Calculated properties

According to r2SCAN+D3(BJ), BiSbS3 in Cm has an avg. distance from Sb to its 3 NNs of 2.558 Å.
According to PBE+D3(BJ), Bi2SbAsS4I4 in Pm has an avg. distance from Sb to its 3 NNs of 2.638 Å and an avg. distance from As to its 3 NNs of 2.473 Å.
At the PBE level, Fe3NiSb3As5 in Pm shows an avg. distance from Sb to its 3 NNs of 2.540 Å and an avg. distance from As to its 3 NNs of 2.412 Å.
According to PBE+D3(BJ), stibioclaudetite (SbAsO3) has an avg. distance from Sb to its 3 NNs of 2.046 Å.